{"compound": "MgTiFe4", "space_group": "F-43m", "system": "Zn substituting for Mg, 1 in 4", "method": "PET-OMat-S (machine-learned potential)", "substitution energy [eV]": -0.1}
{"compound": "Sb2STe2", "space_group": "R-3m", "method": "HSE06+D3", "electron effective mass [m_e]": 0.09}